Calculated properties

Compound	Case	Theory	Remark	Intrinsic activation energy (adsorbed state to transition state) [eV]	Transition-state energy relative to the separated reactants [eV]	Reverse barrier from the adsorbed products [eV]
α-cristobalite SiO2(101) with a single-silanol density of 4.9 nm⁻²	reaction O-SiH(OH)2* + H2O → O-Si(OH)3* + H2 (co-reactant's ligand exchange; following O-H* + SiH(NMe2)3 → O-SiH(NMe2)2* + HNMe2 and then O-SiH(NMe2)2* + H2O → O-SiH(NMe2)(OH)* + HNMe2 and then O-SiH(NMe2)(OH)* + H2O → O-SiH(OH)2* + HNMe2; the grafted Si is bonded to one O of the surface), simulation box cross-sectional area: 1.63 nm2	RPBE//r²SCAN+rVV10	r2SCAN+rVV10 missed its lab check on barriers; a higher saddle may lie on the way	1.80	1.40	2.09